With GGA-PBE, we obtain for Sr4HfZrTi2O12 [No. 139] (remark: doubtful: the cell and its end members may not have kept one structure) an alloy formation enthalpy from the P4/mmm parent compounds Sr2HfTiO6 and Sr2ZrTiO6 of -0.027 meV/atom.